Simulation summary

Mg<sub>3</sub>Sc<sub>2</sub>SiO<sub>8</sub> (space group Cm)
functional: HSE
average bond length from Sc to its 6 closest atoms: 2.144 Å